{"compound": "amorphous SiO2 surface with 4.1 OH groups per nm²", "system": "band of the symmetric Si-O stretch of O bonded to two Si (mixed with the motion of the slab's own bonds; rock of CH2 bonded to C and Si; one mode per cell) at the reacting site before the step O-H* + O-Si(nPr)Cl2* → (O)2Si(nPr)Cl* + HCl (earlier: Si(nPr)Cl3 binds at O-H and loses Cl as HCl), 1.5 nm² supercell", "method": "r²SCAN+rVV10", "remark": "such values missed their lab check in r2SCAN+rVV10; one small patch, and a learned potential made the glass; less sure, as it couples to atoms that were held", "harmonic vibrational frequency [1/cm]": 725}